Compound & Space group & Theory & Result \\
\hline
Nb$_3$Cr$_2$In & P$\bar{1}$ & r2SCAN & density 8.02 g cm⁻³; signed distance to the hull of all other phases (positive above) 121 meV atom⁻¹; cohesive energy 4.71 eV/atom; electronic density of states at the Fermi level N(E$_F$) 0.62 per eV per atom \\
GeSeS$_3$ & I$\bar{4}$2m & r²SCAN+rVV10 & density 3.03 g cm⁻³; signed distance to the hull of all other phases (positive above) 68 meV atom⁻¹; cohesive energy 3.37 eV/atom \\
Sc$_3$BSe$_6$ & Pnma & r²SCAN+rVV10 & density 4.49 g cm⁻³; signed distance to the hull of all other phases (positive above) 72 meV atom⁻¹; cohesive energy 4.98 eV/atom \\
Ge$_2$WO$_5$ & C2 & r2SCAN & density 5.25 g cm⁻³; signed distance to the hull of all other phases (positive above) 132 meV atom⁻¹; cohesive energy 5.46 eV/atom \\
GdIBr & R3m & r²SCAN+rVV10 & density 6.09 g cm⁻³; signed distance to the hull of all other phases (positive above) 13 meV atom⁻¹; cohesive energy 4.15 eV/atom \\
FeTa$_3$N$_6$ & R$\bar{3}$ & r²SCAN+rVV10 & density 10.25 g cm⁻³; signed distance to the hull of all other phases (positive above) 62 meV atom⁻¹; cohesive energy 6.90 eV/atom; electronic density of states at the Fermi level N(E$_F$) 0.12 per eV per atom \\
BiSc2F3 & P2/m & r²SCAN+rVV10 & density 4.97 g cm⁻³; signed distance to the hull of all other phases (positive above) 44 meV atom⁻¹; cohesive energy 5.37 eV/atom; electronic density of states at the Fermi level N(E$_F$) 0.06 per eV per atom \\
LiAt & P6$_3$/mmc & r²SCAN+rVV10 & density 6.17 g cm⁻³; signed distance to the hull of all other phases (positive above) -801 meV atom⁻¹ \\
ZnInSbTe & R$\bar{3}$m & r²SCAN+rVV10 & density 5.60 g cm⁻³; signed distance to the hull of all other phases (positive above) 158 meV atom⁻¹; cohesive energy 2.62 eV/atom; electronic density of states at the Fermi level N(E$_F$) 0.21 per eV per atom \\
LiMgSc$_5$V$_2$N$_8$ & R3m & r2SCAN & density 4.23 g cm⁻³; signed distance to the hull of all other phases (positive above) 100 meV atom⁻¹; cohesive energy 5.83 eV/atom; electronic density of states at the Fermi level N(E$_F$) 0.14 per eV per atom \\
NiV$_2$O$_6$ & P2$_1$/c & r2SCAN & density 4.70 g cm⁻³; signed distance to the hull of all other phases (positive above) 28 meV atom⁻¹; cohesive energy 5.67 eV/atom \\
CrTiMoO$_6$ & P2$_1$/c & r²SCAN+U & density 5.15 g cm⁻³; signed distance to the hull of all other phases (positive above) 38 meV atom⁻¹ \\